Simulation summary

PtCoO2 delafossite
functional: PBEsol
remark: doubtful: two programs disagree under PBEsol
DOS near EF (about ±0.4 eV): 0.270 states/eV per atom

Tl2HfSe3 [P2_1/m]
functional: r2SCAN+rVV10
electron effective mass m*: 0.60 m0

Mn2GeBr6 [C2/m], S-on-Br substitution (next to 2 Ge and 1 Mn), 1 in 24
functional: r2SCAN+rVV10
a-axis lattice constant: 16.79 Å
b lattice parameter: 3.862 Å
c: 7.712 Å
mean dopant–neighbour distance over the 3 closest atoms: 2.422 Å
lattice volume change on a per-atom basis: -1.410 %

Ta3VW2 [P4/mmm]
functional: PBEsol
B0: 238 GPa

MoVSe4 [Pm]
functional: r2SCAN+D3(BJ)
average interlayer spacing: 6.273 Å

La2Ir3PdSi4 [P-4m2], neutral vacant La site, 30-atom cell, from the pure elements
functional: r2SCAN-L
remark: doubtful: it includes the strain energy of another functional's geometry
E_f: 4.35 eV

Mo3Sb [Pm-3n]
functional: SevenNet-0 (machine-learned potential)
GH: 58.98 GPa
aggregate Young's modulus Y (VRH): 161.4 GPa
C11: 342.1 GPa
C12: 136.3 GPa
C44: 39.92 GPa
highest Γ-point phonon frequency of the simulation cell: 231.2 cm-1

Ru3RhAl4(110) slab [P4/mmm], 10.5 Å film
functional: PBEsol
DOS near EF (about ±0.2 eV): 0.798 states/eV per atom

TiMo5Al2 [R-3m], neutral vacant Al site, 32-atom cell, from the pure elements
functional: r2SCAN
remark: doubtful
E_f: 0.59 eV

AuInSn [F-43m]
functional: MACE-MPA-0 (machine-learned potential)
mean atomic volume: 25.5 Å³ per atom

Y3C(11-20) slab [R-3m], 3.5 Å film
functional: rMS-RPBEl
remark: doubtful: it includes the strain energy of another functional's geometry
surface energy γ: 0.97 J m-2

Ca3Ni7Si2 [C2/m], La-on-Ca substitution (16-fold site), 1 in 9
functional: BEEF-vdW
DOS near EF (about ±0.4 eV): 0.550 states/eV per atom

Ga5N2PAs2 [R3m]
functional: PBEsol
mean atomic volume: 17.4 Å³ per atom

Ag8In2Ga [C2/m]
functional: MS0
DOS near EF (about ±0.4 eV): 0.271 states/eV per atom

delta-Pd2Al3
functional: PET-OMat-S (machine-learned potential)
E_f: -0.78 eV atom⁻¹

ordered WS1.5Se0.5 [Cm], 2D sheet, 1 layer
functional: r2SCAN+rVV10
remark: doubtful
E_vac − E_VBM: 5.93 eV